| crystal | space group | functional | remark | result | experiment |
|---|---|---|---|---|---|
| Al4 Ge2 Mn13 O28 Sb2 | C2/m | r2SCAN+U | the magnetic order is undecided | maximum local magnetic moment 4.31 Bohr magnetons; magnetization 0.10 T; energy of the lowest non-ferromagnetic order relative to the ferromagnetic state -45 meV per magnetic atom | - |
| Br1 Ca2 Ni1 O3 | P4/nmm | r2SCAN+U+rVV10 | the magnetic order is undecided | maximum local magnetic moment 1.08 Bohr magnetons; magnetization 0.11 T; absolute value of the spin polarization at EF 100 %; energy of the lowest non-ferromagnetic order relative to the ferromagnetic state 0.0 meV per magnetic atom | - |
| Sr2Ir3O8 | C2/m | r2SCAN meta-GGA | - | maximum local magnetic moment 0.40 Bohr magnetons; magnetization 0.00 T | - |
| O3 Si1 V1 | C2/c | HSE06 hybrid DFT | - | maximum local magnetic moment 2.24 Bohr magnetons; magnetization 0.00 T; energy of the lowest non-ferromagnetic order relative to the ferromagnetic state -155 meV per magnetic atom | - |
| FeCo6Si3 | P21/m | r2SCAN meta-GGA | - | maximum local magnetic moment 3.14 Bohr magnetons; magnetization 1.10 T; absolute value of the spin polarization at EF 49 %; energy of the lowest non-ferromagnetic order relative to the ferromagnetic state 38 meV per magnetic atom | - |
| Ba7 O48 Ta16 V1 | P-31m | r2SCANh | the magnetic order is undecided | maximum local magnetic moment 2.59 Bohr magnetons; magnetization 0.03 T | - |
| EuNi2Sb2 | I4/mmm | r2SCAN+rVV10 | - | maximum local magnetic moment 6.83 Bohr magnetons; magnetization 0.00 T; absolute value of the spin polarization at EF 0.00 %; energy of the lowest non-ferromagnetic order relative to the ferromagnetic state -7 meV per magnetic atom | - |
| B1 Co2 Gd1 Ni2 | Cmm2 | r2SCAN meta-GGA | the magnetic order is undecided | maximum local magnetic moment 7.16 Bohr magnetons; magnetization 0.79 T; absolute value of the spin polarization at EF 63 %; energy of the lowest non-ferromagnetic order relative to the ferromagnetic state -35 meV per magnetic atom | - |
| Sc2NbNi9 | P4/mmm | r2SCAN meta-GGA | the magnetic order is undecided | maximum local magnetic moment 0.12 Bohr magnetons; magnetization 0.02 T; absolute value of the spin polarization at EF 47 % | - |
| CaLa31 | Pm-3m | r2SCAN meta-GGA | - | maximum local magnetic moment 0.57 Bohr magnetons; magnetization 0.00 T; absolute value of the spin polarization at EF 0.00 %; energy of the lowest non-ferromagnetic order relative to the ferromagnetic state -74 meV per magnetic atom | - |
| Ni3 Pt2 | Cmmm | r2SCAN meta-GGA | - | maximum local magnetic moment 0.98 Bohr magnetons; magnetization 0.63 T; absolute value of the spin polarization at EF 67 %; energy of the lowest non-ferromagnetic order relative to the ferromagnetic state 32 meV per magnetic atom | - |
| Hg8 Ru1 Te12 Zn3 | P1 | r2SCAN+rVV10 | - | maximum local magnetic moment 1.10 Bohr magnetons; magnetization 0.00 T; absolute value of the spin polarization at EF 0.00 %; energy of the lowest non-ferromagnetic order relative to the ferromagnetic state -14 meV per magnetic atom | - |
| Ca3EuTi8F40 | Cm | PBE0 | the magnetic order is undecided | maximum local magnetic moment 6.74 Bohr magnetons; magnetization 0.10 T | - |
| C1 Cr1 Ge1 V1 | P-3m1 | r2SCAN meta-GGA | - | maximum local magnetic moment 2.00 Bohr magnetons; magnetization 0.00 T; absolute value of the spin polarization at EF 0.00 %; energy of the lowest non-ferromagnetic order relative to the ferromagnetic state -71 meV per magnetic atom | - |
| Pd3 Rh3 Zr2 | Pmmm | r2SCAN meta-GGA | - | maximum local magnetic moment 0.34 Bohr magnetons; magnetization 0.10 T; absolute value of the spin polarization at EF 9 %; energy of the lowest non-ferromagnetic order relative to the ferromagnetic state 4 meV per magnetic atom | - |
| maricite-type AgMnVO4 | - | r2SCAN+rVV10 | - | maximum local magnetic moment 4.01 Bohr magnetons; magnetization 0.00 T; energy of the lowest non-ferromagnetic order relative to the ferromagnetic state -14 meV per magnetic atom | - |
| AgF2 | Pbcn | r2SCAN+rVV10 | - | maximum local magnetic moment 0.47 Bohr magnetons; magnetization 0.00 T; energy of the lowest non-ferromagnetic order relative to the ferromagnetic state -58 meV per magnetic atom | AgF2 (orthorhombic, Pbca): ordered moment 0.66 μB (for Ag, 4.2 K) |
| Fe3 Mn1 Ta2 | P6_3/mmc | r2SCAN meta-GGA | - | maximum local magnetic moment 2.59 Bohr magnetons; magnetization 0.30 T; absolute value of the spin polarization at EF 2 %; energy of the lowest non-ferromagnetic order relative to the ferromagnetic state -24 meV per magnetic atom | - |
| Co8 Fe1 Hf3 | R-3m | r2SCAN meta-GGA | - | maximum local magnetic moment 2.55 Bohr magnetons; magnetization 0.88 T; absolute value of the spin polarization at EF 52 %; energy of the lowest non-ferromagnetic order relative to the ferromagnetic state 43 meV per magnetic atom | - |
| Ca3 Cr2 O7 | Cmc2_1 | r2SCAN meta-GGA | - | maximum local magnetic moment 1.56 Bohr magnetons; magnetization 0.00 T; energy of the lowest non-ferromagnetic order relative to the ferromagnetic state -33 meV per magnetic atom | - |
| Ge3 Lu8 Ni1 O20 | P1 | r2SCAN meta-GGA | - | maximum local magnetic moment 1.97 Bohr magnetons; magnetization 0.00 T; energy of the lowest non-ferromagnetic order relative to the ferromagnetic state -7 meV per magnetic atom | - |
| Cr1 Ni4 | I4/m | r2SCAN meta-GGA | - | maximum local magnetic moment 2.36 Bohr magnetons; magnetization 0.00 T; absolute value of the spin polarization at EF 0.00 %; energy of the lowest non-ferromagnetic order relative to the ferromagnetic state -108 meV per magnetic atom | - |
| Al5 Mn2 Ti1 | I4/mmm | r2SCAN meta-GGA | - | maximum local magnetic moment 2.91 Bohr magnetons; magnetization 0.56 T; absolute value of the spin polarization at EF 48 %; energy of the lowest non-ferromagnetic order relative to the ferromagnetic state 17 meV per magnetic atom | - |
| Ac1 Fe1 N2 | P4/nmm | r2SCAN+rVV10 | - | maximum local magnetic moment 3.25 Bohr magnetons; magnetization 0.00 T; absolute value of the spin polarization at EF 0.00 %; energy of the lowest non-ferromagnetic order relative to the ferromagnetic state -366 meV per magnetic atom | - |